HISS predicts that interstitial O near the interface of SiO2 on Si(001) (0.4 Å into the Si from interface 1, bonded to 2 Si at charge +2, bonded to 2 Si at charge -2) (remark: one site in one model; one charge is only metastable; includes a wider rearrangement of the stack; its rebonding leaves an atom further out short of a bond; the defect moves or rebonds away from this site; the same calculation in HSE06 missed its lab check) has a transition level above valence band of Si (0/-1) of 3.74 eV and a transition level above valence band of Si (0/-2) of 2.69 eV.
HSE gives near-interface H interstitial in HfSiO₄/Si(001) (depth 7.9 Å into Si measured from interface 2, the lower Si(001) face facing HfSiO₄, 2 Si bonding partners at charge +1, 1 Si at charge -1) (remark: one site in one model; a metastable level; this method missed its lab check) a transition level above valence band of Si (+1/0) of 0.83 eV, a transition level below conduction band of Si (+1/0) of 0.29 eV, a transition level above valence band of amorphous HfSiO4 (+1/0) of 4.09 eV, a transition level below conduction band of amorphous HfSiO4 (+1/0) of 1.81 eV, a transition level above valence band of Si (0/-1) of 0.73 eV and a transition level below conduction band of Si (0/-1) of 0.40 eV.
TASK gives near-interface O interstitial in HfO₂/Si(001) (depth 0.9 Å into Si measured from interface 2, the lower Si(001) face facing HfO₂, 2 Si bonding partners at charge 0, 2 Si at charge -2) (remark: one site in one model; one charge is only metastable; its rebonding leaves an atom further out short of a bond; the same calculation in HSE06 missed its lab check) a transition level above valence band of Si (0/-1) of 3.51 eV.